Calculated properties

Ca₃Ni₈In intermetallic (R3m) / PET-OMat-S (machine-learned potential) / volume: 15.0 Å³ per atom